DFT results

r2SCAN+U gives Ba2Mn(PO4)2 (P21/c) a linear pressure coefficient of E_g of 35.6 meV/GPa, a calculated dE_g/d ln V of -2.43 eV, a calculated dE_g^dir/d ln V of -2.39 eV, a normalized volume derivative of the magnetic moment, (V/M)(dM/dV) of 0.02 and a bulk modulus −V(∂P/∂V) of 68.3 GPa.